{"compound": "rutile MgF2", "space_group": "P42/mnm", "method": "vdW-DF-C09", "hole mass (harmonic mean over directions) [m_e]": 3.040}
{"compound": "ordered Al0.5Ga0.5N", "space_group": "P4/mmm", "system": "under uniaxial strain of -0.5% in the [110] direction", "method": "PBEsol", "volume [Å³/atom]": 9}